DFT results

When niobium boride (Nb$_{3}$B$_{2}$) [P4/mbm] is calculated with r2SCAN, the net moment is 0.00 μB per atom. We ran HSEsol on copper mercury aluminum sulfide (CuHg$_{2}$AlS$_{4}$) [I$\bar{4}$] and found that its net moment is 0.00 μB per atom. When intermetallic LaCu$_{2}$ [P6/mmm] is calculated with r2SCAN, the net moment is 0.00 μB per atom. When SrLa8Ir4 [C2/m] is calculated with r2SCAN, the net moment is 0.00 μB per atom. We ran r2SCAN+U on iron titanium oxide (Fe$_{7}$Ti$_{3}$O$_{15}$) [Cc] and found that its net moment is 0.00 μB per atom. We ran r2SCAN on AsGePZn [Cc] and found that its net moment is 0.00 μB per atom. When Ti3Ni2In [P4/mmm] is calculated with r2SCAN, the net moment is 0.00 μB per atom. When Ta4CN [C2/m] is calculated with r2SCAN, the net moment is 0.00 μB per atom. When tin tungsten oxide (Sn$_{3}$WO$_{6}$) [R$\bar{3}$] is calculated with r2SCAN, the net moment is 0.00 μB per atom. We ran r2SCAN+rVV10 on F$_{7}$K$_{3}$Si [P4/mbm] and found that its net moment is 0.00 μB per atom. We ran r2SCAN on scandium bismuth oxide (Sc$_{2}$BiO) [P4/nmm] and found that its net moment is 0.25 μB per atom. When HgSc2O4 [Fd-3m, No. 227] is calculated with r2SCANh, the net moment is 0.00 μB per atom. We ran r2SCAN on terbium iron gallium carbide (Tb$_{2}$Fe$_{14}$Ga$_{3}$C$_{2}$) [C2/m] (remark: 4f moments left out) and found that its net moment is 1.62 μB per atom. When neodymium iron cobalt silicide (NdFeCoSi$_{2}$) [I$\bar{4}$m2] is calculated with r2SCAN (remark: 4f moments left out), the net moment is 0.06 μB per atom. When Cs2In4O7 [P-31m] is calculated with r2SCAN+rVV10, the net moment is 0.00 μB per atom. We ran r2SCAN on intermetallic PdCu$_{4}$ [P4$_{2}$/m] and found that its net moment is 0.00 μB per atom. We ran r2SCAN on La$_{10}$O$_{3}$Si$_{8}$ [P6/mmm] and found that its net moment is 0.00 μB per atom. When intermetallic Pt$_{2}$ZnGa [P4/mmm] is calculated with r2SCAN+rVV10, the net moment is 0.00 μB per atom. When Ge$_{3}$O$_{8}$Sn [P3$_{2}$21] is calculated with r2SCAN, the net moment is 0.00 μB per atom. We ran r2SCAN+rVV10 on S$_{2}$Sc$_{4}$Te [R$\bar{3}$m] and found that its net moment is 0.00 μB per atom. When hafnium iron phosphide (HfFe$_{4}$P$_{2}$) [P4$_{2}$/mnm] is calculated with r2SCAN, the net moment is 1.31 μB per atom. When Cu3SbTe4 [C2/m] is calculated with r2SCAN+rVV10, the net moment is 0.00 μB per atom. When GeSi$_{2}$Te$_{6}$ [C2/c] is calculated with r2SCAN+rVV10, the net moment is 0.00 μB per atom. When SbSe$_{3}$Te [P$\bar{1}$] is calculated with vdW-DF-cx, the net moment is 0.00 μB per atom. When Hg$_{4}$SSe$_{3}$ [Pmn2$_{1}$] is calculated with r2SCAN, the net moment is 0.00 μB per atom. We ran r2SCAN on Pt2CuAl [P4/mmm] and found that its net moment is 0.00 μB per atom. We ran r2SCAN+rVV10 on Ca$_{4}$Ge$_{4}$O$_{11}$ [P1] and found that its net moment is 0.00 μB per atom. We ran r2SCAN-L on B20 CoSi and found that its net moment is 0.00 μB per atom. When tetragonal GeS2 [I-42d] is calculated with PBEsol, the net moment is 0.00 μB per atom. When yttrium gallium telluride (Y$_{4}$GaTe$_{3}$) [P2/c] is calculated with r2SCAN+rVV10, the net moment is 0.00 μB per atom. We ran r2SCAN on scandium titanium nitride (ScTiN) [Pmc2$_{1}$] and found that its net moment is 0.00 μB per atom. We ran r2SCAN on VW3 [Fm-3m] and found that its net moment is 0.00 μB per atom.